Computed values

wurtzite GaN with Er on 25% of the cation sites, stress-free, one quasi-random Ga36Er12N48 cell, uniform polarization reversal through the layered hexagonal structure / DFT (r2SCAN) (remark: the same calculation in r2SCAN+rVV10 missed its lab check; real films switch at far lower fields) / ideal coercive field from the steepest point of the switching energy profile, forward 28.6 MV/cm / theoretical intrinsic coercivity from the steepest slope of the polarization-reversal path, backward 26.8 MV/cm
5-layer stack of WSe2 in AbA CaC AbA BaB AcA stacking, stacking order: bottom → top, anions: uppercase / rev-vdW-DF2 with spin-orbit coupling (remark: not checked against measurements) / conduction band edge at a fraction 0.56 of the path from Γ to K with respect to the vacuum level above the slab -4.178 eV / projected weight of the lowest-energy conduction band state on layer 1 from the bottom 16 % / projected weight of the lowest-energy conduction band state on layer 2 from the bottom 45 % / projected weight of the lowest-energy conduction band state on layer 3 from the bottom 31 % / projected weight of the lowest-energy conduction band state on layer 4 from the bottom 8 % / projected weight of the lowest-energy conduction band state on layer 5 from the bottom 1 %
wurtzite GaN with Mg on 12.5% of the cation sites and compensating vacancies on 4.17% of the N sites, stress-free, one quasi-random Ga42Mg6N46 cell / hybrid DFT (HSE06) (remark: not checked against measurements) / squared thickness-mode coupling factor k_t² 3.2 %
Ni-terminated δ-Ni2Si(100) with Ti substituted for one Si atom 3.5 Å below the surface, indexed with b < a < c / rev-vdW-DF2 / Δz of Ti from the topmost clean-surface atoms (positive outward) -3.70 angstrom / displacement Δr of Ti from its nominal lattice site 0.19 angstrom / shortest Ti–Ni distance 2.40 angstrom / Bader charge of the titanium atom 1.25 e / Δr_max (host atoms) 0.20 angstrom